crystal; symmetry; theory; remark; energy relative to the composition-weighted average of Pt3NiAl4 and Cu3NiAl4 in their P4/mmm forms [meV atom⁻¹]
CuPt2NiAl4; Pmmm; r2SCAN+rVV10; doubtful: it includes the strain energy of another functional's geometry; -16.55